DFT results

N on O's site with added H near the interface of amorphous SiO2 on β-Ga2O3(-201) (site 3.1 Å deep in the β-Ga2O3 layer from interface 1) was studied in r2SCAN (remark: one site in one model; not checked against measurements), where its passivation reaction energy (negative if exothermic) exchanging atoms with H2 molecules (Fermi level at mid-gap of β-Ga2O3) equals -1.45 eV.
An O atom (bonded to N of the surface; accepting an H bond from O) of reacted O3 (split into O2 (on Si) and H2NO (with NH2 from the slab, with no bond to the surface)) on a-Si2N2O whose surface holds 1.7 NH2, 3.4 OH and 3.4 NH per nm² (at a coverage of 0.85/nm²) was studied in r2SCAN ΔSCF on r2SCAN+rVV10 geometries (remark: not checked against measurements; one small patch, and a learned potential made the glass; the surface is metastable, as it has a lower form; other products may be lower), where its initial-state component of the O 1s binding-energy shift with respect to O bonded to one other O in the free O3 molecule equals -1.03 eV.
Within LAK on r2SCAN geometries, a Zn atom (bonded to 4 O; 3.73 Å from the defect) at an O vacancy holding two H (charge +2; as one H on metal and a hydroxyl; the missing O was bonded to 2 In and 2 Zn; nearest metals Zn at 1.9 Å, Zn at 1.9 Å, In at 2.6 Å, In at 2.9 Å and Zn at 3.3 Å) in amorphous In-Zn-O with In:Zn = 1:5 (remark: such values missed their lab check; a learned potential made the glass) is found to have a ⁶⁷Zn NQCC (C_Q) of 38.0 MHz.
Within r2SCAN ΔSCF on r2SCAN+rVV10 geometries, a surface Ta atom (bonded to H and 10 Ta, and to 2 C of the adsorbate; 0.1 Å above the adsorbate-free surface's top heavy atom; one of 2 alike) beside reacted GaEt3 (split into C2H5Ga (on Ta), C2H5 (on Ta), C2H4 (on Ta) and H (on Ta)) on clean (110) surface of tantalum (at a coverage of 0.81/nm²) (remark: its lab check passed, but had no case like this; other products may be lower) is found to have a Ta 4f7/2 core-level binding energy (CLBE, Fermi-level reference, aligned to one measured peak) of 22.04 eV, a Ta 4f7/2 binding energy shift relative to the substrate peak of 0.48 eV, an initial-state term of ΔEB(Ta 4f7/2) relative to the substrate line of 0.51 eV and a Ta 4f7/2 final-state shift vs. the substrate line of -0.03 eV.
Within optB88-vdW//rev-vdW-DF2, the reaction Ru(C6H6)(chd)* → Ru(chd)* + C6H6* on Al/Ru-terminated RuAl(110) (chd: 1,3-cyclohexadiene) (remark: the same calculation in rev-vdW-DF2 missed its lab check; the path may rise further; only an estimate, as no saddle converged) is found to have an ETS − EIS, with the adsorbed reactant as initial state of 1.42 eV and a saddle-point energy with respect to the gaseous reactant of 0.33 eV.
the surface of amorphous Al2O3, initially clean, on which O atoms at an areal density of 5.4 nm⁻² have each been replaced with 2 F (A = 1.11 nm² per surface cell) was studied in r2SCAN+rVV10 (remark: a rebuilt layer, which a real surface needn't reach; from a provisional projection; one patch of a glass that a learned potential made; the slab may be too thin), where its average ICOHP per intact Al–O backbond prior to modification, for raised surface Al coordinated to 2 added F equals -6.30 eV and its ICOHP on the modified surface averaged over the intact backbonds to O neighbors of a raised surface Al bearing 2 added F equals -5.65 eV.
the monoanion [WO2(C2H4O2)(OH)(H2O)]⁻ in water solution (distorted octahedral, singlet, ligand bound by 2 alcohol O; ligand, in any protonation state: ethylene glycol) was studied in ωB97M-V/SMD//B3LYP-D4 with no outer waters, where its lowest Wiberg bond order from W to the ligand's alcohol O equals 0.55, its highest Wiberg bond order from W to the ligand's alcohol O equals 0.71, its min. Wiberg BO for W–O(oxo) equals 1.52, its highest W–oxo Wiberg bond order equals 1.56, its WBI of the W–O(hydroxide) bond equals 0.71 and its W–O(water) Wiberg bond order equals 0.12.
one Ge atom incorporated in the a-SiC:H network with 42% H (charge state q = 0, lowest-energy site per supercell, averaged over supercells) was studied in r2SCAN (remark: this method missed its lab check; the glass is a bond-switching model), where its shortest interatomic distance from Ge equals 1.67 Å.
Within LAK on r2SCAN geometries, a Ga atom (bonded to 4 O at 1.82 to 1.90 Å) (the 4th highest in coupling of 4 such) in amorphous Ga-Zn-O with Ga:Zn = 2:1 (non-defective cell, melt-quench realization 7) (remark: such values missed their lab check; a learned potential made the glass; the sign means little, as η is near 1) is found to have a C_Q(⁷¹Ga) of -10.7 MHz.
a single interstitial Ta atom in a-Ta36Si14N50 (geometry-optimized from the largest cavities, site average) was studied in PBEsol on r2SCAN geometries (remark: the same calculation in r2SCAN missed its lab check; a learned potential made the glass; an estimate, as the glass settled further at some sites; the glass settled further at some sites; other atoms move most in some hops; single hops understate the barrier to diffusion), where its E_sol at the saddle point of the easiest hop, referenced to bulk Ta equals 1.35 eV.
Within rev-vdW-DF2, RhCl(CO)2(ads) on Al-precovered Rh(211) with an Al areal density of 5.6 × 10^14 cm⁻² (lateral cell area: 1.07 nm²) (remark: a ligand is bound by another atom than usual; an adsorbed state may be short-lived; it may split as it lands) is found to have a rhodium–oxygen bond length in the adsorbate of 2.37 Å and a rhodium–chlorine bond length in the adsorbate of 2.65 Å.
Within HSE06, a Si vacancy with added H near the interface of HfO2 on Si(001) (distance from interface 1 3.1 Å, within Si, upper (001) face adjoining HfO2) (remark: one site in one model; a metastable level; the passivant doesn't stay bonded at the defect; includes a wider rearrangement of the stack; the defect moves or rebonds away from this site; its depth differs with its charge; this method missed its lab check) is found to have a defect level (+1/0) above EV of silicon of 0.93 eV.
Within B2GP-PLYP-D3(BJ)//ωB97X-D3(BJ), the gas-phase ion-pair formation e⁻ + PtCl2(tmeda) → PtCl(tmeda)⁺ + Cl⁻ + e⁻ (tmeda: tetramethylethylenediamine) (remark: not checked against measurements) is found to have an Eth (thermochemical, 0 K) of 6.38 eV.
a-Ni36Al54C10 (quenched from the melt) was studied in r2SCAN on PBEsol geometries (remark: some light atoms bonded to each other; not fully relaxed; a learned potential made the glass), where its rough Ni-derived fraction of the atom-projected DOS at the Fermi level equals 79 %, its rough Al-derived fraction of the atom-projected DOS at the Fermi level equals 15 % and its rough C-derived fraction of the atom-projected DOS at the Fermi level equals 6 %.
A Ga atom (bonded to 4 O at 1.83 to 1.88 Å) (the 3rd highest in coupling of 3 such) in amorphous Ga-Zn-O with Ga:Zn = 1:1 (non-defective cell, melt-quench realization 6) was studied in r2SCAN with semicore states (remark: such values missed their lab check; a learned potential made the glass), where its C_Q(⁷¹Ga) equals -19.2 MHz.
Within DD-r2SCAN, the N–Si complex (NO–SiGa) in IGZO [P2/m] (ordered-cation cell, O site, neighbours 2 Ga + 2 Zn, d_avg = 2.03 Å, M = 0 μB (q = +2), M = 1 μB (q = +1), metastable at q = +2) (remark: a lower electronic state was found; one vibration describes it poorly; from an extrapolated curve; such barriers missed their lab check, and real ones can be far lower) is found to have a classical electron capture barrier at charge +2 from the configuration coordinate diagram of 0.07 eV.